First-principles data

According to rev-vdW-DF2//r²SCAN+rVV10, the reaction H* + H* → H2(g) (recombinative desorption) at neighbouring atoms of two dimers in one row (Si-H and Si-H) on H-covered Si0.75Ge0.25(001)-2×1, strained to the lattice of Si (−1.0%) (2.36 nm² cell) (remark: not checked against measurements; one random arrangement of the alloy) has a reaction energy to the separated products of 2.27 eV, an energy change of reaction up to the adsorbed products of 2.19 eV and an energy cost of desorbing the gaseous product from the surface of 0.08 eV. According to LAK on r²SCAN geometries, interstitial H (charge 0; as H on metal; nearest metals Zn at 1.8 Å, Zn at 2.4 Å, Ga at 2.7 Å, Ga at 2.8 Å and In at 3.3 Å) in amorphous InGaZnO_x (In/Ga/Zn molar ratio 1/3/6) (remark: not checked against measurements; a learned potential made the glass; the structure isn't a minimum in HSE06; this form is never the stable one in HSE06) has an rms width of the whole ESR spectrum from In, Ga and H hyperfine coupling of 18.6 mT, a second-moment width √M_2 of the full In, Ga and H ESR hyperfine envelope omitting the nucleus with the largest share of M_2 of 1.7 mT and a spin participation ratio (as a fraction of a cell of about 150 atoms) of 0.031.